| Crystal | Space group | Case | Method | Remark | Result |
|---|---|---|---|---|---|
| clean GaAs(110) | - | etch step (*AsH)(*Br)2GaBr → the surface without it + GaBr3(g) (GaBr3 leaving; once the site has reacted with 3 HBr), 1.35 nm² surface cell | r2SCAN+rVV10 | not checked against measurements | reaction energy to separated products 1.46 eV |
| gaseous SeEtCl | - | name: chloro(ethyl)selenium | G0W0@ωB97X-D3(BJ)//ωB97X-D3(BJ) | not checked against measurements | negative of the energy of occupied level 11 relative to vacuum, counted from the highest, degenerate levels grouped 22.0 eV; negative of the energy of occupied level 12 relative to vacuum, counted from the highest, degenerate levels grouped 24.8 eV; negative of the energy of occupied level 13 relative to vacuum, counted from the highest, degenerate levels grouped 26.1 eV |
| HfO$_2$ on SiO$_2$/Si(001) | - | interstitial O (charge -2; 3.1 Å into the amorphous SiO2 from the SiO2/HfO2 interface nearest the channel's upper face; nearest its centre are O at 0.0 Å, Si at 1.6 Å and Si at 1.6 Å) in a stack | PBEsol on HSE06 geometries | atoms' shifts narrowly missed their lab check; one small model of the interface; includes a wider rearrangement of the stack; atoms move off their sites | defect-induced ΔE$_B$(O 1s) (initial state, one atom 4.2 Å from the defect center, higher of 2 distinct values there) 0.24 eV; change in initial-state Si 2p binding energy caused by the defect at one atom 4.2 Å from its centre -0.05 eV |
| amorphous In-Ga-Zn oxide (In:Ga:Zn = 2:1:2) | - | O atom (bonded to 1 In, 1 Ga and 1 Zn; 3.96 Å from the defect) at interstitial H (charge +1; as a hydroxyl; nearest metals Zn at 2.4 Å, Zn at 2.5 Å, Zn at 2.5 Å, In at 2.6 Å and In at 3.0 Å) | LAK on r2SCAN geometries | such values missed their lab check; a learned potential made the glass; includes a lasting rearrangement of the glass | electric quadrupole coupling constant C_Q of the O-17 nucleus 4.48 MHz |
| short-circuited stack of SrO-terminated SrRuO$_3$(001) bottom electrode, tetragonal P4mm PbTiO$_3$ (001) film and Au(001) top electrode | - | TiO$_2$-ended film 17 cation planes thick, cubic perovskite SrRuO$_3$ and fcc Au in-plane matched to the film, abrupt single-domain, down-polarized state reached by spontaneous switching from up | TASK on r2SCAN+rVV10 geometries | not checked against measurements; the top electrode is strained by up to 5.7%; sensitive to the k-mesh; carriers spilled into the film in r2SCAN+rVV10, so barriers and fields reflect a pinned band edge, not the interface | out-of-plane electric field E$_z$ inside the film (negative if antiparallel to P) -4.5 MV/cm |
| amorphous In-Ga oxide (In:Ga = 1:5) | - | Ga atom (bonded to 4 O; 3.82 Å from the defect) at an O vacancy holding one H (charge -1; as H on metal; the missing O was bonded to 1 In and 2 Ga; nearest metals Ga at 1.3 Å, Ga at 2.0 Å, In at 2.2 Å, Ga at 3.5 Å and Ga at 3.6 Å) | DFT-r2SCAN | not checked against measurements; a learned potential made the glass; metals trap two of the electrons, and in HSE06 such forms are almost never as stable as charge +1; without the cell's charged background, about 0.2 eV higher per unit of positive charge; with the core hole its sign may differ | initial-state chemical shift of the Ga 1s binding energy from its mean in the defect-free film -0.06 eV; Ga 1s binding energy shift in the initial-state approximation, relative to the same atom without the defect -0.22 eV |
| wurtzite aluminum nitride | - | Zn$_{\mathrm{Al}}$–Y$_{\mathrm{Al}}$, charge +1, spin 1, about C1 symmetry, nucleus: N with 2 Al at 1.87 to 1.93 Å, 1 Zn at 1.96 Å and 1 Y at 2.18 Å, with the most spin | r2SCAN on HSE06 geometries | in a test radical the isotropic part was over 25% off the all-electron value | ¹⁴N Fermi contact hyperfine constant 18.4 MHz; axial part b of the ¹⁴N hyperfine interaction (A∥ = a$_{iso}$ + 2b) 12.5 MHz |
| the reaction CH3CH2OH* → CH2CH2OH* + H* on Ru(0001) precovered with 1.3 cod per nm² | - | 1.59 nm² cell, cod: 1,5-cyclooctadiene | RPBE//rev-vdW-DF2 | any barrier to entering the layer is left out | E$_a$,app (from the gas-phase reactant) 1.11 eV |
| the aqueous cleavage of the B-O bond of [BF3-OSiH3]⁻ (a cluster model of borosilicate glass) by water | - | 3 further explicit waters, in pure water, direct path with no adduct | DLPNO-CCSD(T)/CBS//B3LYP-D4 plus ωB97M-V/SMD solvation | this method missed its lab check | largest free energy barrier at 25 °C measured from the reactants or any preceding minimum 159.4 kJ mol⁻¹; log10 of the Eyring rate constant per bond (s⁻¹) in pure water at 25 °C -15.1 |
| Al$_2$O$_3$ on (0001) 4H-SiC | - | O atom (bonded to 3 Al at 1.77 to 1.81 Å; 4.1 Å from the defect's centre; 4.4 Å into the amorphous Al2O3 from the interface at the C face (000-1) of 4H-SiC) at an O vacancy (charge +2; 2.1 Å into the amorphous Al2O3 from the interface at the C face (000-1) of 4H-SiC) in a stack | HSE06 ΔSCF | atoms' shifts narrowly missed their lab check; one small model of the interface; includes a wider rearrangement of the stack | ΔBE(O 1s) vs. the interior mean of defect-free amorphous Al$_2$O$_3$ 1.07 eV |
| Mo/o-ZrO$_2$/Mo stack in short circuit ((001)-oriented Pca2_1 film, (110)-oriented metal) | - | 8 cation planes thick, bcc Mo strained to fit the film, abrupt single-domain model, polarization counted from cubic fluorite, with 1/2 O added and 1/2 H added for each outermost cation at its top interface | TASK on r2SCAN+rVV10 geometries | not checked against measurements; such voltages were far off in lab checks, mostly with the wrong sign | built-in voltage (Φ$_{Bn}$,top − Φ$_{Bn}$,bottom)/q at D = 0 -0.10 V |
| Cu diffusion along the Rh(111)/Si-terminated 3C-SiC(111) coincidence interface | - | 4:3 supercell match, relative rotation 30°, with the strain (0.7% and 0.7%) applied to SiC | DFT-PBEsol | the same calculation in r2SCAN missed its lab check; an idealized interface; may depend on the cell's width | energy difference between the Cu interstitial or interstitialcy and the most stable state of Cu there 3.27 eV |
| c-boron arsenide | - | point defect Co$_{\mathrm{i}}$, q = +1, 2 unpaired spins | PBEsol (partly with r2SCAN force constants) + T-matrix | not checked against measurements; leaves out scattering by the defect's spin or reorientation; from a small supercell, whose images affect the defect strongly | lowest resonant phonon-scattering frequency, sharp or broad, from the scattering phase shifts 4.0 THz |
| t-Hf$_{0.25}$Zr$_{0.75}$O$_2$:Al (P42/nmc) with 6.25% Al on the cation sublattice and 1.56% charge-compensating V_O on the O sublattice | - | fully relaxed, single Zr$_{23}$Hf$_7$Al$_2$O$_{63}$ SQS | DFT-PBEsol | the same calculation in r2SCAN+rVV10 missed its lab check; the cell is held, and may deform if free | mean static k value at fixed strain 53.3; ε$_{min}$^S (static, smallest principal value) 20.2; intermediate principal value of the clamped static dielectric tensor 50.3; maximum principal value of the clamped static dielectric tensor (constant strain) 89.2 |
| polar orthorhombic ZrO$_2$ (space group 29) with cation-site Zn at 3.12% and compensating O vacancies on 1.56% of the O sublattice | - | polar-phase (001) in-plane lattice, ε$_∥$ = 0%, this phase in its lowest-energy epitaxial orientation, single quasirandom Zr$_{31}$ZnO$_{63}$ supercell | DFT-PBEsol | not checked against measurements | shortest pseudocubic lattice parameter 5.049 Å; intermediate pseudocubic lattice parameter 5.083 Å; largest of the three pseudocubic cell lengths 5.251 Å |
| CdTe | F-43m | Cd vacancy at the Te core of the 30° Shockley partial, Burgers vector 1/6⟨112⟩, line along ⟨110⟩, glide plane (111), lowest core structure found, one defect per 18.5 Å of line | dielectric-dependent r2SCAN hybrid on r2SCAN geometries | the same calculation in r2SCAN missed its lab check in Si | binding energy to the dislocation, positive if they attract, Fermi level 57% of the way up the gap, charge 0 at the core and -2 in the bulk 0.66 eV |